Task: estimate the DFT (PBEsol) result for a film, in (110) orientation, of IrCo2Al intermetallic (film thickness ~7 Å).
Answer: magnetization M 0.21 Bohr magnetons per atom

Q: What does DFT (PBEsol) give for orthorhombic V2ZrCrN4 (vanadium zirconium chromium nitride) (space group Pmmm) (remark: doubtful)?
A: The magnetization M is 0.05 Bohr magnetons per atom.

Q: What does r²SCAN+D3(BJ) give for a (110)-oriented surface of tetragonal Sc4AgCu intermetallic (space group P4/mmm) (6.9 Å thin film)?
A: The magnetization M is 0.20 Bohr magnetons per atom.

Task: estimate the r2SCAN meta-GGA result for a (100)-oriented surface of tetragonal TiCo3 intermetallic (space group I4/mmm) (7.1 Å thin film) (remark: doubtful).
Answer: magnetization M 0.83 Bohr magnetons per atom

Task: estimate the HSE06 hybrid DFT result for a (100)-oriented surface of tetragonal Pd2Ni intermetallic (space group I4/mmm) (6.8 Å thin film).
Answer: magnetization M 0.63 Bohr magnetons per atom

Q: What does GAM give for orthorhombic TiV3O8 (titanium vanadium oxide) (space group Immm)?
A: The magnetization M is 0.25 Bohr magnetons per atom.

Task: estimate the HSEsol result for a (10-10)-oriented surface of hexagonal Zr3CoAl3Sn2 intermetallic (space group P-62m) (6.0 Å thin film).
Answer: magnetization M 0.02 Bohr magnetons per atom

Q: What does HSE06 hybrid DFT give for the (100) tetragonal Mn3Ba2As2O2 surface (space group I4/mmm) (7.8 Å thin film) (remark: not the ground state)?
A: The magnetization M is 1.48 Bohr magnetons per atom.

Task: estimate the DFT (PBEsol) result for orthorhombic Co3Pt3Ni2 intermetallic (space group Immm).
Answer: magnetization M 1.01 Bohr magnetons per atom

Task: estimate the HSE06 hybrid DFT result for the (11-20) surface of CoPt2Cu2 (space group R3m) (6.7 Å film).
Answer: magnetization M 0.50 Bohr magnetons per atom

Q: What does HSE06 hybrid DFT give for a film, in (001) orientation, of Pt6Cu5Sb (platinum copper antimonide) (thickness t ≈ 12 Å (ordered-cell indices), Ni substitution at the outermost Cu sites)?
A: The magnetization M is 0.22 Bohr magnetons per atom.

Task: estimate the PBEsol+U result for cubic Cs2NaUCl6 (cesium sodium uranium chloride) (space group Fm-3m).
Answer: magnetization M 0.30 Bohr magnetons per atom